DFT results

1. TiMo₃ [Fm3̄m], (110)-oriented surface, thickness t = 4.4 Å: HSE electron work function 4.56 eV